Formula  Case  Theory  Remark  Binding energy to the surface (negative if bound) [eV]
(benzene)(1,3-cyclohexadiene)ruthenium adsorbed on amorphous SiO2 with 4.1 OH per nm²  coverage 0.69 per nm², intact  HSE06-D3//r2SCAN+rVV10  the same calculation in r2SCAN+rVV10 missed its lab check; one small patch, and a learned potential made the glass; the surface is metastable, as it has a lower form  -1.13